First-principles data

r²SCAN+U+rVV10 predicts that trigonal CoS$_2$O$_6$F$_2$ [P$\bar{3}$] has a mean Co spin moment together with the spin it induces in its surroundings of 3 μB.
r²SCAN+rVV10 predicts that tetragonal ReCs$_2$I$_2$Cl$_4$ [I4/mmm] has a mean Re spin moment together with the spin it induces in its surroundings of 3 μB.
r2SCAN predicts that Na4Sc3CrSe8 [R-3m] has a mean Cr spin moment together with the spin it induces in its surroundings of 3 μB.
r2SCAN gives Fr3PtO4 [I4/mmm] a mean Pt spin moment together with the spin it induces in its surroundings of 3 μB.
r²SCAN+U gives trigonal K$_2$FeP$_2$O$_8$ [P$\bar{3}$] a mean Fe spin moment together with the spin it induces in its surroundings of 4 μB.
r2SCAN gives tetragonal Pt$_3$FeLa$_2$Si$_4$ [P$\bar{4}$m2] a mean Fe spin moment together with the spin it induces in its surroundings of 2.58 μB.
r2SCAN predicts that SrCrO3 [P4/mbm] has a mean Cr spin moment together with the spin it induces in its surroundings of 1.84 μB.
r2SCAN predicts that monoclinic MnCsSe$_2$ [C2/c] (remark: With all its spins parallel, the crystal lies 87 meV per spin above this order in r2SCAN+rVV10, which is far less than in the model. So its spins don't follow the model, and none of these values can be relied on) has a mean Mn spin moment together with the spin it induces in its surroundings of 3.73 μB.
r2SCAN gives monoclinic AgPtS$_2$O$_8$ [C2/m] a mean Pt spin moment together with the spin it induces in its surroundings of 1 μB.
r²SCAN+U predicts that GaAlCrF6 [C2] has a mean Cr spin moment together with the spin it induces in its surroundings of 4 μB.
r²SCAN+rVV10 predicts that monoclinic NiS$_2$C$_2$N$_2$ [C2/m] has a mean Ni spin moment together with the spin it induces in its surroundings of 2 μB.
r²SCAN+U+rVV10 predicts that trigonal MnMg$_2$Rb$_3$Cl$_9$ [P$\bar{3}$m1] has a mean Mn spin moment together with the spin it induces in its surroundings of 5 μB.
r2SCAN gives BaLaZnRuO6 [I-4] a mean Ru spin moment together with the spin it induces in its surroundings of 3 μB.
r2SCAN gives cubic VIrIn$_7$O$_8$ [F$\bar{4}$3m] a mean V spin moment together with the spin it induces in its surroundings of 1 μB.
r2SCAN gives trigonal IrInBaO$_6$ [P312] a mean Ir spin moment together with the spin it induces in its surroundings of 1.83 μB.
r²SCAN+U+rVV10 predicts that monoclinic Ti$_2$KCl$_6$ [C2/m] has a mean Ti spin moment together with the spin it induces in its surroundings of 1.5 μB.
r2SCAN predicts that orthorhombic MnCaBaSe$_3$ [Cmcm] has a mean Mn spin moment together with the spin it induces in its surroundings of 4.92 μB.
r2SCAN predicts that monoclinic RuCoSrO$_5$ [C2/c] has a mean Co spin moment together with the spin it induces in its surroundings of 3.51 μB and a mean Ru spin moment together with the spin it induces in its surroundings of 2.51 μB.
r2SCAN gives tetragonal NiCu$_2$SbS$_4$ [I$\bar{4}$2m] a mean Ni spin moment together with the spin it induces in its surroundings of 1.11 μB.
r²SCAN+U gives cobaltomenite (CoSeO₃·2H₂O) a mean Co spin moment together with the spin it induces in its surroundings of 3 μB.
r²SCAN+U gives Ni2SiO4 [Fd-3m] a mean Ni spin moment together with the spin it induces in its surroundings of 2 μB.
r2SCAN predicts that monoclinic Ga$_2$Co$_2$La$_2$N [C2/m] (remark: With all its spins parallel, the crystal lies 6.1 meV per spin above this order in r2SCAN, which is far less than in the model. So its spins don't follow the model, and none of these values can be relied on) has a mean Co spin moment together with the spin it induces in its surroundings of 1.09 μB.
r2SCAN gives tetragonal ZnMn$_2$Hf$_3$ [P4/mmm] a mean Mn spin moment together with the spin it induces in its surroundings of 1.84 μB.
r2SCAN gives orthorhombic VFeMg$_{14}$O$_{16}$ [Pmmm] a mean Fe spin moment together with the spin it induces in its surroundings of 3.88 μB and a mean V spin moment together with the spin it induces in its surroundings of 2.89 μB.
r2SCAN predicts that orthorhombic CoC$_2$N$_4$H$_2$ [Pnnm] has a mean Co spin moment together with the spin it induces in its surroundings of 3 μB.
r2SCAN gives tetragonal InV$_2$Ti$_2$ [I4/mmm] a mean V spin moment together with the spin it induces in its surroundings of 2.13 μB.
r2SCAN gives MnAl5 [P-62m] a mean Mn spin moment together with the spin it induces in its surroundings of 2.08 μB.
r2SCAN gives tetragonal Pt$_3$PdRh$_2$ [P4/mmm] a mean Rh spin moment together with the spin it induces in its surroundings of 0.93 μB.
r2SCAN predicts that 6H-perovskite Ir$_2$InBa$_3$O$_9$ has a mean Ir spin moment together with the spin it induces in its surroundings of 0.39 μB.
r²SCAN+U predicts that orthorhombic CrMgBO$_4$ [Pnma] has a mean Cr spin moment together with the spin it induces in its surroundings of 3 μB.
r²SCAN+U+rVV10 gives CdI2-type MnI$_2$ a mean Mn spin moment together with the spin it induces in its surroundings of 5 μB.
r²SCAN+U gives trigonal CoZnTeO$_6$ [P$\bar{3}$1c] a mean Co spin moment together with the spin it induces in its surroundings of 1 μB.